Calculated properties

formula & theory & remark & result \\
\hline
dissociation of adsorbed MoOCl$_4$ into adsorbed MoOCl$_3$ and Cl on Mo(321) & harmonic transition-state theory on r2SCAN+rVV10//rev-vdW-DF2 & the same calculation in rev-vdW-DF2 missed its lab check on barriers; it probably has a faster way to split; further bonds break past the saddle & log10 of the forward rate constant in s⁻¹ (200 °C) 12.2; log10 of the forward rate constant in s⁻¹ (300 °C) 12.3; log10 of the forward rate constant in s⁻¹ (400 °C) 12.4; log10 of the backward rate constant in s⁻¹ (300 °C, per site at unit coverages) -3.6; log10 of the reaction probability per collision from the gas (300 °C) 0.0 \\
dissociation of adsorbed CHCHCCHCHC into adsorbed CCHCHCCHC and H on Ru(10$\bar{1}$1) & harmonic transition-state theory on r2SCAN+rVV10//rev-vdW-DF2 & the same calculation in rev-vdW-DF2 missed its lab check on barriers & log10 of the forward rate constant in s⁻¹ (200 °C) 9.7; log10 of the forward rate constant in s⁻¹ (300 °C) 10.3; log10 of the forward rate constant in s⁻¹ (400 °C) 10.8; log10 of the backward rate constant in s⁻¹ (300 °C, per site at unit coverages) 4.2 \\